Calculated properties

Calculations on a polar tetragonal (P4mm) PbZr0.5Ti0.5O3(001) slab between the (001) faces of two short-circuited nickel electrodes (17 cation planes thick, ending in (Zr,Ti)O2, ordered alloy, fcc Ni strained to fit the film, abrupt single-domain model, at the interface that the polarization points toward) with r2SCAN+rVV10 (remark: not checked against measurements) yield an areal density of contacts from the film's O to the electrode's Ni of 12.6 per nm², a shortest length of contacts from the film's O to the electrode's Ni of 2.05 Å, a mean length of contacts from the film's O to the electrode's Ni of 2.05 Å, an areal density of contacts from the film's Zr to the electrode's Ni of 15.7 per nm², a shortest length of contacts from the film's Zr to the electrode's Ni of 2.33 Å and a mean length of contacts from the film's Zr to the electrode's Ni of 2.86 Å.